Simulation summary

We ran PBEsol on HSE06 geometries on the F$_\text{N}$–As$_\text{N}$ pair in wurtzite gallium(III) nitride (charge +1, spin 1/2, about C1 symmetry, nucleus: Ga with 4 N at 1.93 to 1.95 Å, 5.1 Å from the atom with the most spin) (remark: this charge is never the stable one; the isotropic part lacks core polarization) and found that its isotropic ⁶⁹Ga hyperfine coupling a is 56.0 MHz and its axial ⁶⁹Ga hyperfine coupling b (A∥ = a + 2b) is 3.21 MHz.
When the reaction CCTBA → CO* + C11H10Co2O5* (dissociative adsorption) on bare Al(111) (1.10 nm² cell) is calculated with rev-vdW-DF2//r²SCAN+rVV10 (remark: r2SCAN+rVV10 missed its lab check on barriers), the transition-state energy (relative to the separated reactants) is -0.13 eV and the reverse barrier is 0.32 eV.
We ran r²SCAN-D4/SMD//B3LYP-D4 on the aqueous cleavage of the Ge-O bond of Ge(GeH3)3-OGeH3 (a cluster model of germanium's native oxide) by F⁻ (1 M etchant, 3 more waters treated explicitly, associative channel) (remark: this method missed its lab check; rough, as its top isn't a saddle) and found that its Gibbs energy barrier at 25 °C (largest rise from the reactants or any minimum reached first) is 77.3 kJ/mol and its log10 of the Eyring rate per bond in s⁻¹ (25 °C, 1 mol/L of etchant) is -0.8.
We ran r2SCAN on diffusion of interstitial beryllium in hexagonal zirconium (Zr) [P6$_3$/mmc, No. 194] (remark: not checked against measurements) and found that its solution energy at the highest saddle (against bulk Be) is 2.10 eV.
We ran PBEsol on r²SCAN+rVV10 geometries on a shorted capacitor of wurtzite Al0.67Sc0.33N (0001) on Pt(111) and under Nb-ended NbN(111) (8 cation planes thick, ordered alloy with zigzag chains of the rarer cation, fcc Pt and rock-salt NbN strained to fit the film, abrupt single-domain model, polarized away from the top interface) (remark: not checked against measurements; the top electrode is strained by up to 5.0%) and found that its out-of-plane electric field in the film (negative if it opposes the polarization) is 5.2 MV/cm.
We ran HSE06-D3(BJ)//r²SCAN+rVV10 on the reaction GaBr* + F* + SiBr4(g) → GaBr2* + SiFBr3(g) at a top Ga atom (originally bonded to 6 F) on GaF$_3$ (01-12) facet at its site of sixfold coordination (2.01 nm² supercell) (remark: not checked against measurements; a state may be metastable) and found that its reaction energy of the ligand's uptake is -0.50 eV.
We ran ωB97M-V//ωB97X-D3(BJ) on the gas-phase dissociation As(NEt2)2(OH) → As(NEt2)2 + OH (remark: not checked against measurements) and found that its bond dissociation energy at 0 K is 3.64 eV.
When silicon nitride Si-N scission by HF$_2$⁻ with NH$_4$⁺ (aqueous, cluster model SiF$_3$-NHSiH$_3$) (with 3 extra waters treated explicitly, 1 mol L⁻¹ preassembled etchant, via an associative path other than the lowest path identified) is calculated with PBE0-D3(BJ)/SMD//B3LYP-D4 (remark: this method missed its lab check; rough, as a constrained structure stands in for a saddle; the vibrations don't confirm a saddle; ωB97M-V's Si-N barriers are far below those from measured etch rates), the Gibbs energy barrier at 25 °C (largest rise from the reactants or any minimum reached first) is 32.2 kJ/mol.
When the reaction CH3CHCHC* → CH2CHCHC* + H* on Al-terminated Ni2Al3(10-11) is calculated with optB88-vdW//rev-vdW-DF2 (remark: not checked against measurements), the reaction energy (each species adsorbed separately) is -0.40 eV.
When the reaction Ge-H* + ZnEt2 → Ge-ZnEt* + C2H6 (ligand exchange on a hydrogen-ended surface) on Ge(111) whose outermost Ge atoms each hold one H (1.25 nm² supercell) is calculated with rev-vdW-DF2//r²SCAN+rVV10 (remark: not checked against measurements), the adsorption energy before reaction (negative if bound) is -0.36 eV, the reaction energy (from the separated reactants to the separated products) is -1.24 eV, the reaction energy (from the separated reactants to the adsorbed products, before desorption) is -1.40 eV and the desorption energy of the gaseous product is 0.16 eV.
We ran rev-vdW-DF2 on an ordered monolayer of the thiol C11H25NS (R-SH → RS* + ½ H2, R = 11-aminoundecyl) on bare (111)-oriented rhodium surface (5.36 molecules/nm², 1 per cell) (remark: this kind of calculation missed its lab check; such changes were mostly too negative) and found that its change in work function on coating is -2.23 eV.
We ran r²SCAN on HSE06 geometries on Au on Si's site next to Sb on Si's site in diamond cubic Si [Fd-3m] (charge 0, spin 1, about C3v symmetry, nucleus: Au with 3 Si at 2.39 to 2.40 Å and 1 Sb at 2.62 Å, part of the defect and with the most spin) (remark: transition-metal guests' couplings missed their lab check; the ground state is unsure; the orbital term is left out, and may be large) and found that its isotropic ¹⁹⁷Au hyperfine coupling a is -50.6 MHz and its axial ¹⁹⁷Au hyperfine coupling b (A∥ = a + 2b) is -10.3 MHz.
When the Si$_\text{Hf}$–Sc$_\text{Hf}$ pair in polar orthorhombic hafnium dioxide [Pca2$_1$, No. 29] (charge -2, spin 1/2, about C1 symmetry, nucleus: O with 1 Si at 1.69 Å, 1 Sc at 2.13 Å and 1 Hf at 2.17 Å, 1.69 Å from the atom with the most spin) is calculated with DD-PBE0 on HSE06 geometries (remark: the electron may be partly the host's own), the isotropic ¹⁷O hyperfine coupling a is -47.2 MHz, the axial ¹⁷O hyperfine coupling b (A∥ = a + 2b) is -8.70 MHz and the net spin on the atom (in its Voronoi cell) is 0.053 electrons.
We ran DD-PBE0 on HSE06 geometries on the O$_\text{i}$–Hf$_\text{Si}$ pair in α-quartz silicon dioxide [P3$_2$21, No. 154] (charge +2, spin 1, about C1 symmetry, nucleus: O with 2 Si at 1.62 Å, 2.78 Å from the atom with the most spin) and found that its isotropic ¹⁷O hyperfine coupling a is -2.86 MHz, its axial ¹⁷O hyperfine coupling b (A∥ = a + 2b) is -1.12 MHz, its quadrupole coupling eQVzz/h of ¹⁷O is -5.38 MHz and its net spin on the atom (in its Voronoi cell) is 0.009 electrons.
We ran PBEsol ΔSCF on HSE06 geometries on an O atom (bonded to 1 Si at 1.60 Å and 1 Ga at 1.83 Å with an angle of 126°; 5.1 Å from the defect's centre; 0.9 Å into the amorphous SiO2 from the interface) at an N vacancy (charge -1; 3.4 Å into the GaN from the interface) in a stack of SiO$_2$/GaN(1-100) (remark: atoms' shifts narrowly missed their lab check; one small model of the interface) and found that its core-level O 1s binding-energy shift (relative to the mean line inside the amorphous SiO2 without the defect) is -1.70 eV, its initial-state part of the O 1s shift (relative to the mean line inside the amorphous SiO2 without the defect) is -0.59 eV and its final-state (screening) part of the O 1s shift (relative to the mean line inside the amorphous SiO2 without the defect) is -1.11 eV.
When the reaction Al(C$_2$H$_5$)$_3$Cl* + Cu* → Al(C$_2$H$_5$)$_2$Cl* + Cu(C$_2$H$_5$)* on Al/Cu-terminated θ-CuAl$_2$(101) is calculated with RPBE//rev-vdW-DF2 (remark: only an estimate, as no saddle converged), the activation barrier from the separately adsorbed reactants is 0.46 eV.
When an O atom (bonded to 4 In; 3.18 Å from the defect) at interstitial H (charge +1; as a hydroxyl; nearest metals In at 2.6 Å, In at 2.6 Å, In at 2.6 Å, In at 2.7 Å and In at 2.8 Å) in non-crystalline In$_2$O$_3$ is calculated with r2SCAN (remark: such values missed their lab check; a learned potential made the glass), the quadrupole coupling C_Q of ¹⁷O is 1.35 MHz and the field-gradient asymmetry η is 0.89.
When gaseous Ge(NMe2)3 (name: tris(dimethylamido)germanium) is calculated with binary-encounter-Bethe (BEB) theory on Hartree-Fock orbitals with an ωB97M-V threshold (remark: this method missed its lab check), the peak total electron-impact ionization cross section is 26.5 Å².
When the V$_\text{As}$–Ga$_\text{As}$ pair in ZB gallium(III) arsenide (total magnetization (μB): 1 for q = 0, 0 for q = -1, metastable minimum for q = -1) is calculated with HSE06 (remark: such barriers missed their lab check, and real ones can be far lower), the classical capture barrier from the configuration-coordinate curves (electron capture at charge 0) is 0.36 eV, the Marcus capture barrier (electron capture at charge 0) is 0.35 eV and the Marcus capture barrier (hole capture at charge -1) is 0.16 eV.
We ran r²SCAN+rVV10 on an N atom (bonded to 2 C and Sn, and to Ta of the surface; one of 2 alike) of intact adsorbed Sn(NMe2)4 on bare cubic TaN(100), distorted (coverage 0.65 per nm²) (remark: the thin slab distorts; the surface is metastable, as it has a lower form; at best metastable, as a reacted form is lower) and found that its shortest bond length N-C is 1.47 Å, its longest bond length N-C is 1.48 Å, its bond length N-Sn is 2.21 Å, its bond length N-Ta (to the surface) is 2.30 Å and its height above the adsorbate-free surface's top heavy atom is 1.8 Å.
When the aqueous reaction in which H$_2$SO$_5$ oxidizes the silicon–silicon bond of Si(OH)$_2$-Si on an edge of the hydrogen-capped ten-silicon cage representing the silicon (100) face (+3 explicit H2O, [preassociated etchant] = 1 M, stepwise oxidation) is calculated with ωB97M-V/SMD//B3LYP-D4 (remark: this method missed its lab check), the electronic energy of the reactant complex relative to the separated reactants is -44.7 kJ/mol, the electronic energy of the first transition state relative to the separated reactants (Si-O forms and H transfer) is 24.8 kJ/mol, the electronic energy of the intermediate relative to the separated reactants (adduct) is -19.0 kJ/mol, the electronic energy of the second transition state relative to the separated reactants (Si-O forms, Si-Si breaks, O-O breaks and 2 H transfers) is 10.2 kJ/mol and the electronic energy of the product complex relative to the separated reactants is -575.8 kJ/mol.
We ran rev-vdW-DF2 on Ru(CH$_2$CHCHCH$_2$)(CO)$_3$* on H-precovered Ru(0001), 10.1 H nm⁻² (supercell area of 1.59 nm²) (remark: this method missed its lab check on clean surfaces; a ligand is bound by another atom than usual; the search may have missed a lower arrangement of the layer) and found that its adsorption energy (negative if bound) is -3.45 eV and its change in adsorption energy from the clean surface (positive if weaker) is 0.78 eV.
We ran PBEsol on antipolar Pbca-Hf$_{0.5}$Zr$_{0.5}$O$_2$ with 6.25% of the host cations replaced by tin (lattice-matched to the polar phase's (111) plane under -2% biaxial strain, own minimum-energy orientation, cation disorder from a single Hf$_{15}$Zr$_{15}$Sn$_2$O$_{64}$ SQS) (remark: not checked against measurements) and found that its energy relative to the polar Pca21 film is -21.2 meV per formula unit.
When 3C-SiC (F-43m) with O on 3.12% of the C sites (1.5×10²¹ cm⁻³) (periodic array of neutral dopants, at the undoped r2SCAN lattice, site symmetry 3m, no spin-orbit coupling) is calculated with r2SCAN (remark: not checked against measurements; another form is close in energy, and other methods may prefer it), the Fermi level above the conduction band edge (undoped host with as many electrons in jellium) is 0.963 eV.